Simulation summary

formula	space group	case	functional	remark	result
clean (001)-oriented monoclinic HfO2 surface	-	Si atom (bonded to H and 3 C, and to Hf of the surface) of intact adsorbed SiHMe3, at a coverage of 0.95/nm²	r²SCAN on r²SCAN+rVV10 geometries	the surface is metastable, as it has a lower form; at best metastable, as a reacted form is lower	initial-state Bader charge of Si (no core hole) 2.75 e; Bader charge on Si in the core-hole state, including the charge of the hole 1.80 e; Bader electron gain ΔN of the adsorbate in response to core ionization (overestimates the transferred charge) 0.14
ZrN	Fm-3m	additional atom of silicon, kick-out configuration on an N site	r2SCAN	-	Bader charge on Si -0.62 e; Si magnetic moment 0 μ_B; relaxation volume 22.5 Å³; nearest Si–N separation 1.72 Å